Computed values

Ca3Zn6As3BiP2 (space group P31m) was studied in optB88-vdW (remark: doubtful: it includes the strain energy of another functional's geometry), where its energy of mixing ΔE_mix (reference states: CaZn2AsBi and CaZn2AsP, both in space group P3m1) equals 5.945 meV/atom.